Compound; Symmetry; Case; Functional; Result
Bi4SSeTe4; Cm; -; HLE16; calculated band gap Eg 1.2 eV
α-lithium nitride; -; +2.4% biaxial strain in the (0001) plane, other dimensions held; PBEsol; average electron effective mass 0.30 mₑ